Simulation summary

[r²SCAN] LiAl3P2Se2 (P-4m2), (001) surface: VBM depth below vacuum = 4.12 eV
[r²SCAN] Sr3Ir2O7 (P2/c), (100) surface: VBM depth below vacuum = 2.16 eV
[r²SCAN+rVV10] NaHoCl4 (P2/c), (010) surface (remark: 4f levels left out): VBM depth below vacuum = 7.74 eV
[r²SCAN+rVV10] As4S5 (P21/m), (10-1) surface: VBM depth below vacuum = 6.20 eV
[r²SCAN] monoclinic KTlSiSe3 (#12), (11-1) facet: VBM depth below vacuum = 4.78 eV
[r²SCAN+U] tetragonal Mg2MnF6 (#136), (110) facet: VBM depth below vacuum = 6.64 eV
[r²SCAN] LiSi2N3 (Cmc21), (110) surface: VBM depth below vacuum = 5.68 eV
[r²SCAN] orthorhombic NaNpO4 (#65), (010) facet: VBM depth below vacuum = 7.04 eV
[r²SCAN] Cd2ZnO3 (Imm2), (100) surface: VBM depth below vacuum = 5.75 eV
[r²SCAN] orthorhombic Li2MgGeO4 (#31), (010) facet: VBM depth below vacuum = 6.53 eV
[r²SCAN] monoclinic ZnBeGe2N4 (#7), (010) facet: VBM depth below vacuum = 5.65 eV
[r²SCAN] CdZnMnTe3 (Imm2), (010) surface: VBM depth below vacuum = 5.62 eV
[r²SCAN] cubic Li4ScF7 (#216), (110) facet: VBM depth below vacuum = 8.80 eV
[r²SCAN+rVV10] trigonal Hf2(CN2)N2 (#164), (01-11) facet: VBM depth below vacuum = 5.76 eV
[r²SCAN] monoclinic Ba2P7I (#11), (102) facet: VBM depth below vacuum = 4.58 eV
[r²SCAN+U] tetragonal FeZrTaO6 (#102), (110) facet: VBM depth below vacuum = 7.31 eV